{"compound": "monoclinic La3ZrN4", "space_group": "C2/m", "method": "r2SCAN", "total magnetic moment per atom [μB/atom]": 0.00}
{"compound": "monoclinic YFeN2", "space_group": "C2/m", "method": "r2SCAN", "ρ_calc [g/cc]": 5.91, "cohesive energy per atom [eV/atom]": 5.64}
{"compound": "monoclinic InZrSbO6", "space_group": "P21", "method": "r2SCAN+rVV10", "average volume per atom [Å3/atom]": 12.3}
{"compound": "hexagonal NaAg3Hf2O6", "space_group": "P6322", "method": "r2SCAN", "total magnetic moment per atom [μB/atom]": 0.00}